Computed values

r2SCAN+U gives the nickel iridium fluoride NiIr<sub>2</sub>F<sub>8</sub> (C2/m) a max. atomic-sphere spin moment m<sub>s</sub> of 1.76 μB. r2SCAN+U gives Tl4VF7 (C2/m) a stiffness matrix element C<sub>44</sub> of 10.0 GPa, a stiffness matrix element C<sub>55</sub> of 11.8 GPa, a stiffness matrix element C<sub>66</sub> of 6.6 GPa, a stiffness matrix element C<sub>15</sub> of 3.1 GPa, a stiffness matrix element C<sub>25</sub> of -0.4 GPa and a stiffness matrix element C<sub>35</sub> of -3.5 GPa.